Simulation summary

| crystal | system | theory | remark | quadrupole coupling C_Q of ¹⁷O [MHz] | field-gradient asymmetry η |
|---|---|---|---|---|---|
| a-InGaZnO4 at a low density of 4.75 g/cm³ | O atom (bonded to 1 In and 2 Ga; to 1 In, 2 Ga and 1 Zn without the defect; 3.22 Å from the defect) at interstitial H (charge -1; as a hydroxyl; nearest metals In at 2.5 Å, Zn at 2.5 Å, In at 2.8 Å, Ga at 2.9 Å and In at 3.0 Å) | r2SCAN meta-GGA | such values missed their lab check; a learned potential made the glass; metals trap two of the electrons, and in HSE06 such forms are almost never as stable as charge +1 | -3.65 | 0.60 |